crystal; case; theory; remark; result
α-cristobalite SiO₂(101) with 4.9 Q³ silanols/nm²; "C atom (bonded to H, 2 C and Al; one of 3 alike) of intact adsorbed Al(iPr)3, coverage 0.61 × 10¹⁴ cm⁻²"; PBEsol ΔSCF on r2SCAN+rVV10 geometries; not checked against measurements; core-level C 1s binding-energy shift (relative to C bonded to H, 2 C and Al in gaseous Al(iPr)3) -0.85 eV
hydroxylated monoclinic HfO2(-111), with 2.3 terminal OH and 2.3 bridging OH per nm²; "C atom (in C6H18HfN3; bonded to 3 H and N; one of 6 alike) of reacted Hf(NMe2)4 (split into C6H18HfN3 (on Hf and O) and C2H7N (with H from the slab, with no bond to the surface)), coverage 0.76 per nm²"; HSE06 ΔSCF on r2SCAN+rVV10 geometries; "not checked against measurements; other products may be lower"; core-level C 1s binding-energy shift (relative to C bonded to 3 H and N in gaseous Hf(NMe2)4, a mean over 8 such atoms) -0.28 eV
Si(100)-(2×1) with two F atoms per dimer, one at each end; "C atom (bonded to 3 H and N; C-N 1.47 Å; one of 2 alike) of intact adsorbed Zr(NMe2)4, coverage 0.85 × 10¹⁴ cm⁻²"; HSE06 ΔSCF on r2SCAN+rVV10 geometries; "not checked against measurements; at best metastable, as a reacted form is lower"; core-level C 1s binding-energy shift (relative to C bonded to 3 H and N in gaseous Zr(NMe2)4, a mean over 8 such atoms) 0.67 eV
amorphous Al2O3 with 7.2 F per nm²; "C atom (bonded to 3 H and C; one of 2 alike) of intact adsorbed AlMe2(OiPr), coverage 0.90 per nm²"; r2SCAN ΔSCF on r2SCAN+rVV10 geometries; "not checked against measurements; one small patch, and a learned potential made the glass; the surface is metastable, as it has a lower form; a bond of the surface opens"; "core-level C 1s binding-energy shift (relative to C bonded to 3 H and C in gaseous AlMe2(OiPr)) 0.34 eV; initial-state part of the C 1s shift (relative to C bonded to 3 H and C in gaseous AlMe2(OiPr)) 1.06 eV; final-state (screening) part of the C 1s shift (relative to C bonded to 3 H and C in gaseous AlMe2(OiPr)) -0.72 eV"